crystal  space group  case  theory  Bader charge of Au in the lowest-energy configuration [e]  Au magnetic moment in the lowest-energy configuration [Bohr magnetons]  defect relaxation volume in the ground state [Å3]  closest Au-C contact in the lowest-energy structure [Å]
cubic hafnium(IV) carbide  Fm-3m  Au diffusion via vacancies, substituting for Hf, as a complex with a vacant Hf site  r2SCAN  -0.26  0  -4.7  2.30